Simulation summary

| formula | space group | system | functional | remark | result |
|---|---|---|---|---|---|
| BaCrS2 | P4/nmm | - | r²SCAN | - | volume 24.4 Å³/atom |
| Y4Zr3O12 | P-1 | Zr_Y, on the 2i (0.39, 0.7, 0.87) site | r2SCAN with HSE06 band edges | further charges may be stable | transition level ε(+1/0) measured from the VBM 5.02 eV; transition level ε(+1/0) measured down from the CBM 0.81 eV; transition level ε(0/-2) measured from the VBM 5.25 eV; transition level ε(0/-2) measured down from the CBM 0.58 eV; transition level ε(-2/-3) measured from the VBM 5.32 eV; transition level ε(-2/-3) measured down from the CBM 0.50 eV |